Calculations on ScOBr [P4/nmm] with DFT (r2SCAN) yield an electronic permittivity of 4.26, a lowest optical vibration at Γ of 43 cm⁻¹, a highest vibration at Γ, with the longitudinal shift of 650 cm⁻¹ and a mean frequency of the polar vibrations of 53 cm⁻¹.
Calculations on Na2O2 [P-62m] with DFT (r2SCAN) yield an electronic permittivity of 2.36, a lowest optical vibration of 163 cm⁻¹, a highest vibration at Γ, with the longitudinal shift of 861 cm⁻¹ and a frequency of Na in step with its own copies of 233 cm⁻¹.
With DFT (r2SCAN), we obtain for H4InNaO4 [P1] an electronic permittivity of 2.67, a lowest optical vibration at Γ of 101 cm⁻¹ and a highest vibration at Γ, with the longitudinal shift of 3735 cm⁻¹.
With DFT (r2SCAN), we obtain for ZnCN2 [I-42d] an electronic permittivity of 3.51.
With DFT (r2SCAN), we obtain for cotunnite-type CaCl2 an electronic permittivity of 3.24.
With DFT (r2SCAN), we obtain for C4O5Ti [P4] an electronic permittivity of 4.37.
Calculations on Li2BaSiS4 [I-42m] with DFT (r2SCAN) yield an electronic permittivity of 4.27, a lowest optical vibration at Γ of 95 cm⁻¹, a highest vibration at Γ, with the longitudinal shift of 551 cm⁻¹ and a mean frequency of the polar vibrations of 162 cm⁻¹.
With DFT (r2SCAN), we obtain for K4Te3 [R-3m] an electronic permittivity of 4.24.
Calculations on CuGeO7Tb3 [P63] with DFT (r2SCAN) yield an electronic permittivity of 4.47, a lowest optical vibration at Γ of 72 cm⁻¹, a highest vibration at Γ, with the longitudinal shift of 807 cm⁻¹ and a mean frequency of the polar vibrations of 190 cm⁻¹.
Calculations on GeNaP [P63mc] with DFT (r2SCAN) yield an electronic permittivity of 8.97.
With DFT (r2SCAN), we obtain for BeF5Lu [Pnma] an electronic permittivity of 2.13, a lowest optical vibration at Γ of 43 cm⁻¹ and a highest vibration at Γ, with the longitudinal shift of 963 cm⁻¹.
With DFT (r2SCAN), we obtain for RbScTe2 [R-3m] an electronic permittivity of 6.88, a lowest optical vibration of 68 cm⁻¹, a highest vibration at Γ, with the longitudinal shift of 244 cm⁻¹, a largest principal refractive index of 2.79 and a largest principal Born charge of Sc of 4.52 e.